Computed values

At the transition-state theory on ωB97M-V//r2SCAN+rVV10 level, the reaction CCTBA → Co2(CO)5(C6H10)* + CO (CCTBA = dicobalt hexacarbonyl tert-butylacetylene) on methylated a-SiO₂ representing SiOCH, with surface densities of 2.8 nm⁻² for Si-CH₃ and 1.4 nm⁻² for OH (surface cell area 1.45 nm², p = 10 Pa) (remark: r2SCAN+rVV10 missed its lab check on sticking probabilities; from a constrained structure, not a true saddle; its electronic state is in doubt; one patch of a glass that a learned potential made; the slab may have a lower form; with estimated vibrations) shows an Arrhenius activation energy Ea with the adsorbed state as initial state, T = 250 °C of 1.31 eV, a log k (base 10, k in s⁻¹) for the surface reaction from the adsorbed state at 250 °C of -1.2 and a log10 of the reaction probability at 250 °C of -12.9.
According to transition-state theory on r2SCAN+rVV10, the reaction AlMe2(OiPr) → AlC4H10O* + CH3* (AlMe2(OiPr) = isopropoxodimethylaluminium) at a full inhibitor layer of aniline (bound by aniline → C6H6N* + ½ H2; 2.7 per nm²) on bare W(110) surface (surface cell area 1.48 nm², p = 10 Pa) (remark: not checked against measurements; an unconfirmed saddle; the inhibitors move aside, over an unknown barrier; the top may be a constrained point on the way into the layer; with estimated vibrations) has a log10 of the prefactor of the reaction from the adsorbed state in s⁻¹ at 250 °C of 13.1 and a log k (base 10, k in s⁻¹) for the surface reaction from the adsorbed state at 250 °C of 1.9.
At the transition-state theory on r2SCAN+rVV10 level, H2O adsorbed on a full inhibitor layer of butyl(dimethylamino)dimethylsilane (bound by SiMe2(nBu)(NMe2) → SiC8H20N* + ½ H2; 1.3 per nm²) on bare Cu(111) (1.48 nm² cell, gas at 10 Pa) (remark: this method missed its lab check on layers' densities and losses) shows a log10 of the equilibrium fractional coverage by the intact molecule at 250 °C, ignoring reactions of -5.6.
According to HSE06-D3(BJ)//r2SCAN+rVV10, the reaction [C4H9S]* + HfCl4 → Cl* + [C4H9S]HfCl3* at a full inhibitor layer of butanethiol (bound by BuSH + OH* → C4H9S* + H2O; 3.8 per nm²) on hydroxylated monoclinic HfO2(-111), with 2.3 terminal OH and 2.3 bridging OH per nm² (1.31 nm² cell) (remark: not checked against measurements; the top may be a constrained point on the way into the layer; the top of the way in, as none of the reaction's own was located) has an ETS relative to the separated reactants of -0.53 eV.
According to optB88-vdW//r2SCAN+rVV10, the reaction Mo(cht)(CO)3 → C10H7MoO3* + H* (by C-H scission, on the surface's metal atoms; Mo(cht)(CO)3 = tricarbonyl(cycloheptatriene)molybdenum) at a full inhibitor layer of trimethoxy(propyl)silane (bound by Si(nPr)(OMe)3 → SiC5H13O2* + CH3O*; 1.7 per nm²), less one molecule per cell, on clean TiN(100) (1.78 nm² periodic slab model) (remark: not checked against measurements; its electronic state is in doubt) has a reaction energy from the separated reactants to the adsorbed products of -1.23 eV.
At the transition-state theory on ωB97M-V//r2SCAN+rVV10 level, the reaction Ru(CO)3(chd·H)* + H2 → Ru(CO)2(chd·H)(H2)* + CO on amorphous TiO2 with 4.1 OH per nm², carrying the product of O-H* + Ru(chd)(CO)3 → O-Ru(CO)3(chd·H)* (surface cell area 1.46 nm², p = 10 Pa) (remark: not checked against measurements; a lower path may exist; one patch of a glass that a learned potential made; the ligand could probably leave far faster unaided; with estimated vibrations) shows a log k (base 10, k in s⁻¹) for the surface reaction from the adsorbed state at 250 °C of -1.9.
According to r2SCAN+rVV10, the reaction C5H7O2* + H2O → Hacac + OH* at a full inhibitor layer of acetylacetone (enol) (bound by Hacac + OH* → C5H7O2* + H2O; 3.6 per nm²) on amorphous Al₂O₃ with 7.2×10¹⁴ OH/cm² (1.11 nm² periodic slab model) (remark: this method missed its lab check on layers' densities and losses; one patch of a glass that a learned potential made; the slab has a lower form) has a ΔEr for non-interacting reactants going to non-interacting products of 0.29 eV.
According to transition-state theory on optB88-vdW//r2SCAN+rVV10, the reaction [C5H14NSi]* + HfCp(NMe2)3 → NMe2* + [C5H14NSi]Hf(C5H5)(NMe2)2* (HfCp(NMe2)3 = (cyclopentadienyl)tris(dimethylamido)hafnium) at a full inhibitor layer of (dimethylamino)trimethylsilane (bound by SiMe3(NMe2) → SiC5H14N* + ½ H2; 1.9 per nm²) on bare Ru(0001) surface (surface cell area 1.57 nm², p = 10 Pa) (remark: not checked against measurements; from a constrained structure, not a true saddle; with estimated vibrations) has a log k (base 10, k in s⁻¹) for the surface reaction from the adsorbed state at 250 °C of -20.6.
At the r2SCAN+rVV10 level, the reaction MoF5* + H2 → MoHF4* + HF on disordered RuO2 layer on Ru(0001), with 3.8 OH per nm² (a model of ruthenium's native oxide), carrying the product of O-H* + MoF6 → O-MoF5* + HF (1.57 nm² periodic slab model) (remark: not checked against measurements; one patch of a glass that a learned potential made; the precursor's own reaction is doubtful) shows an ETS − EIS, with the adsorbed state as initial state (IS) of 1.46 eV and an ETS relative to the separated reactants of 1.30 eV.
According to optB88-vdW//r2SCAN+rVV10, the reaction HfCp2Me2 → Hf(C5H5)2Me* + Me* (HfCp2Me2 = bis(cyclopentadienyl)dimethylhafnium) on bare Mo(110) surface (1.12 nm² periodic slab model) (remark: not checked against measurements; other bonds change too) has a reaction energy from the separated reactants to the adsorbed products of -1.77 eV.
At the transition-state theory on optB88-vdW//r2SCAN+rVV10 level, HfCl4 adsorbed on a full inhibitor layer of (dimethylamino)trimethylsilane (bound by SiMe3(NMe2) + H* → SiC3H9* + C2H7N; 3.4 per nm²) on OH/H-terminated Si(100)-(2×1) (one of each per dimer, all OH on the same side of the dimer row) (1.18 nm² periodic slab model) (remark: not checked against measurements; with estimated vibrations) shows a log10 of the molecular desorption rate constant in s⁻¹ at 150 °C of 12.7.
According to r2SCAN+rVV10, the reaction O-H* + HfCl4 → O-HfCl3* + HCl at a full inhibitor layer of (dimethylamino)trimethylsilane (bound by SiMe3(NMe2) + H* → SiC3H9* + C2H7N; 2.8 per nm²) on (0001) surface of wurtzite CoO bearing 5.7 bridging OH groups per square nanometre, representing cobalt native oxide (1.40 nm² periodic slab model) (remark: not checked against measurements; other bonds change too; the inhibitors move aside, over an unknown barrier) has a ΔEr for non-interacting reactants going to non-interacting products of -0.06 eV.
According to r2SCAN+rVV10, an inhibitor layer of (dimethylamino)trimethylsilane (bound by SiMe3(NMe2) → SiC5H14N* + ½ H2) on clean c-TaN(100), distorted (1.54 nm² supercell, coverage of 0.6 molecules/nm²) (remark: its electronic state is in doubt) has a work function φ of 2.90 eV.
At the transition-state theory on HSE06-D3(BJ)//r2SCAN+rVV10 level, the reaction Ru(EtCp)* + H2 → RuH* + EtCpH on amorphous WO3 with 4.1 OH per nm² (a model of tungsten's native oxide), carrying the product of O-H* + Ru(EtCp)(NC4H4) → O-Ru(EtCp)* + pyrrole (surface cell area 1.46 nm², p = 10 Pa) (remark: not checked against measurements; a lower path may exist; includes a rearrangement of the surface; one patch of a glass that a learned potential made; the reference surface relaxed to a lower form; with estimated vibrations) shows an Arrhenius activation energy Ea with the adsorbed state as initial state, T = 250 °C of 1.51 eV, a log k (base 10, k in s⁻¹) for the surface reaction from the adsorbed state at 250 °C of -1.5 and a log10 of the forward turnover frequency in s⁻¹ at 250 °C, neglecting the reverse reaction of -6.6.